Simulation summary

bixbyite In<sub>2</sub>O<sub>3</sub> (Ia-3), N–N defect pair (N<sub>O</sub>–N<sub>O</sub>), charge +2, C2 symmetry, local vibrational mode: the only one, mainly a stretch of N-N
functional: PBEsol at r²SCAN's lattice
remark: its lab check passed, but had no case like this
harmonic vibrational frequency: 1333 1/cm

α-Al<sub>2</sub>O<sub>3</sub>, Ge–Ca defect pair (Ge<sub>Al</sub>–Ca<sub>Al</sub>), charge +1, spin 1/2, about C1 symmetry, nucleus: Al with 6 O at 1.84 to 1.98 Å, 1.87 Å from the atom with the most spin
functional: DD-PBE0 on HSE06 geometries
remark: the isotropic part lacks core polarization
isotropic component of the aluminum-27 hyperfine interaction: -12.2 MHz
axial part b of the aluminum-27 hyperfine interaction (A∥ = A<sub>iso</sub> + 2b): 0.75 MHz

Zn at the Σ3(112)[1-10] symmetric tilt GB in fcc Rh, taking the place of rhodium atoms, 5.65 solute atoms per square nanometre
functional: r²SCAN + Landauer transport
remark: this method missed its lab check on pure metals' clean boundaries; may not be converged
solute contribution to the specific grain boundary resistance: 0.172 fΩ m²
specific resistance (resistance × area): 0.539 fΩ m²
mean electron reflectance: 55.5 %
G/A (Landauer): 1.029 ×10¹⁵ S/m²

Co (P6<sub>3</sub>/mmc), step edge parallel to [0001] between (10-10) terraces, monolayer-high step on the unreconstructed (3-1-20) vicinal surface, 6.1 Å wide terraces with closely spaced top two planes, PBEsol minimum-energy edge termination with 7-fold coordinated Co as its least coordinated atom
functional: DFT (PBEsol)
decrease in step formation energy per step period upon structural relaxation: 53 meV
broken-bond count per step-edge repeat length (terrace contribution subtracted, neighbour cut-off 2.92 Å): 3
period along the step edge: 3.96 angstrom
step height: 2.13 angstrom

amorphous In-Ga-Zn-O (In:Ga:Zn = 1:2:1), Ga atom (bonded to 5 O; to 4 O without the defect; 2.64 Å from the defect) at interstitial H (charge -1; as a hydroxyl; nearest metals Zn at 2.5 Å, Ga at 2.5 Å, Ga at 2.6 Å, Zn at 2.9 Å and Ga at 3.1 Å)
functional: r2SCAN meta-GGA
remark: such values missed their lab check; a learned potential made the glass; it may ionize in a larger cell; metals trap two of the electrons, and in HSE06 such forms are almost never as stable as charge +1; includes a lasting rearrangement of the glass
⁷¹Ga QCC (C_Q): 8.0 MHz
quadrupole asymmetry parameter η: 0.33

amorphous GaZnO_x (Ga/Zn = 1/5), O atom (neighbours Zn at 1.91 Å (which has 4 O), Zn at 1.93 Å (4 O), Zn at 1.95 Å (4 O)), sample 7, generated by quenching, no defect introduced, smeared by 1 eV, energy axis anchored to the peak position measured for ZnO
functional: LAK with a full core hole on r²SCAN geometries
remark: such values missed their lab check; a learned potential made the glass
photon energy at which the O K-edge absorption cross section first reaches 0.25 Mb: 531.34 eV
intensity-weighted mean energy of the O K-edge absorption (528–548 eV): 538.21 eV
position of the 1st of 5 absorption peaks at the O K edge: 532.5 eV
absorption peak position E<sub>peak</sub> at the O K edge (peak 2 of 5): 534.2 eV
O K-edge XAS peak energy E<sub>peak</sub> (3rd of 5): 536.6 eV
4th peak energy in O K-XANES (of 5 peaks): 539.0 eV

InGaZnO<sub>4</sub> (amorphous, quench rate = 3 K/ps), O atom (of a hydroxyl; neighbours In at 2.14 Å (which has 5 O), In at 2.25 Å (5 O); H at 0.979 Å; 0.98 Å from the defect) at interstitial H (charge +1; as a hydroxyl; nearest metals In at 2.6 Å, In at 2.6 Å, In at 2.6 Å, Zn at 2.7 Å and Zn at 3.0 Å), 1 eV broadening, energies calibrated against the measured ZnO peak
functional: r²SCAN with half a core hole
remark: not checked against measurements; a learned potential made the glass
cross section at the 1st of 3 maxima in the O K-edge NEXAFS spectrum: 0.66 Mb
maximum cross-section σ<sub>max</sub> of O K-edge absorption peak 2 of 3: 1.28 Mb
oxygen K-edge X-ray absorption cross section at peak 3 of 3: 1.12 Mb

bare tetragonal W2N(001), of the β-Mo2N type, etch step *W + *NH2 + HF(g) → *W-F + NH3(g) (HF turning NH2 into NH3; once the site has reacted with 2 HF), 1.46 nm^2 surface supercell
functional: r²SCAN+rVV10
remark: not checked against measurements; other bonds change too; the surface is metastable, as it has a lower form
overall reaction energy at the most favorable site found, separated reactants to separated products: 0.13 eV